We ran r2SCAN+U on monoclinic Ba2CuZnMn2F14 [C2/c, No. 15] and found that its computed direct band gap is 1.94 eV.

We ran DFT-HSE06 on monoclinic RbCO2N4 [C2/c, No. 15] and found that its computed direct band gap is 2.48 eV and its computed band gap with SOC is 2.48 eV.

When triclinic C11H9N5S [P-1, No. 2] is calculated with DFT-HSE06, the computed direct band gap is 2.54 eV and the computed band gap with SOC is 2.54 eV.

When orthorhombic AuAlS2 [Ibam, No. 72] is calculated with r2SCAN+rVV10, the computed direct band gap is 2.01 eV and the computed band gap with SOC is 1.38 eV.

We ran DFT-HSE06 on orthorhombic CaH4C4O6 [C222_1, No. 20] and found that its computed direct band gap is 6.63 eV and its computed band gap with SOC is 6.54 eV.

We ran DFT-HSE06 on cubic UFe4P12 [Im-3, No. 204] and found that its computed direct band gap is 1.27 eV. Experimentally, it has a band gap of 0.05 eV (filled skutterudite, single crystal, transport gap from exp(Eg/2kT) fit, resistivity vs temperature).

When monoclinic Pb4SBr6 [Cm, No. 8] is calculated with r2SCAN+rVV10, the computed direct band gap is 2.60 eV and the computed band gap with SOC is 2.09 eV.

When monoclinic C14H20CoSi2 [P2_1, No. 4] is calculated with r2SCAN+rVV10, the computed direct band gap is 0.82 eV.

When monoclinic C3H12Ga2N2Se7 [P2_1, No. 4] is calculated with r2SCAN+rVV10, the computed direct band gap is 1.86 eV.

When NaVMoO6 [Cm] is calculated with DFT-HSE06, the computed direct band gap is 4.28 eV and the computed band gap with SOC is 4.22 eV.

We ran r2SCAN+rVV10 on monoclinic Cs3Sr2PaSe6 [C2/m, No. 12] and found that its computed direct band gap is 2.00 eV and its computed band gap with SOC is 1.85 eV.

We ran DFT-HSE06 on orthorhombic CdSn2S3 [Imm2, No. 44] and found that its computed direct band gap is 1.38 eV, its computed band gap with SOC is 0.85 eV and its computed minimum vertical band gap in the presence of SOC is 1.34 eV.

When tetragonal RbLi2Mg2F7 [I4/mmm, No. 139] is calculated with DFT-r2SCAN, the computed direct band gap is 8.73 eV.

We ran DFT-HSE06 on monoclinic CaGd2B10O19 [C2, No. 5] and found that its computed direct band gap is 7.32 eV.

When monoclinic Na3AlH6 [P2_1/c, No. 14] is calculated with GW (G0W0 from r2SCAN), the computed direct band gap is 5.75 eV, the quasiparticle renormalization factor Z at the VBM is 0.79 and the quasiparticle weight at the conduction band minimum is 0.83.

When monoclinic Al(SeO4)F [C2/c, No. 15] is calculated with DFT-HSE06, the computed direct band gap is 5.79 eV and the computed band gap with SOC is 5.79 eV.